When W2PtCo2Si4 (space group P3m1) is calculated with HSE, the volume is 14.4 Å³/atom.
When ordered MgSi0.5Ge0.5O3 (space group C2/m) is calculated with rigid-ion Morse (force field), the volume is 9.1 Å³/atom.
When double perovskite Ba2MnWO6 (space group Fm-3m) is calculated with GGA-PBEsol (remark: not the ground state), the volume is 13.5 Å³/atom.
We ran PET-MAD-S 1.6 (machine-learned potential) on ordered Ga0.8Al0.2Sb (space group Cm) (uniaxial strain ε = +1.5% along [0001]) and found that its volume is 29.3 Å³/atom.
When I1 Mg1 Sb1 Te2 (space group C2/m) is calculated with HSE, the volume is 33.4 Å³/atom.
When Mg6Pd8PbAs (space group P2/m) is calculated with GGA-PBEsol, the volume is 16.0 Å³/atom.
When ordered AgSbSe0.5S2.5 (space group Cm) (at p = 1.5 GPa) is calculated with GGA-PBEsol, the volume is 23.2 Å³/atom.
We ran PET-OMat-S (machine-learned potential) on the Mg-Sn compound Mg4Sn3 (space group Immm) and found that its volume is 23.8 Å³/atom.